First-principles data

Formula & Case & Theory & Remark & Shortest W–W bond [Å] & Maximum W–W bond length [Å] & W–Ru(ads) bond length [Å] \\
\hline
pristine W(110) & surface W atom (bonded to 10 W, and to Ru of the adsorbate; level with the adsorbate-free surface's top heavy atom; one of 2 alike) beside intact adsorbed RuCp2, surface coverage 0.88 nm⁻² & r²SCAN+rVV10 & partly dissociated, with a bond stretched by over 18% & 2.70 & 3.29 & 2.49 \\